- orthorhombic TiTaNbCo$_9$ [Amm2, #38], [100] axis strained uniaxially by -2%: DFT (PBE) (remark: doubtful: the cells may be in different spin or electronic states, so their differences needn't come from the stated change) density of states within about 0.4 eV of the Fermi level 1.189 states/eV per atom, largest spin moment on one atom 0.000 μB, energy relative to the unstrained cell -3.145 meV/atom, uniaxial stress, positive in tension -4.255 GPa
- cubic Ti$_4$Co$_7$Ge$_6$ [Im$\bar{3}$m, #229], under 4.5 GPa pressure: DFT (PBE) density of states within about 0.4 eV of the Fermi level 0.641 states/eV per atom
- AgMo3 [R-3m]: DFT (PBEsol) density of states within about 0.4 eV of the Fermi level 1.171 states/eV per atom
- hexagonal ordered Ta$_{0.5}$Nb$_{0.5}$WSe$_4$ [P$\bar{6}$m2, #187]: vdW-DF-C09 density of states within about 0.4 eV of the Fermi level 0.382 states/eV per atom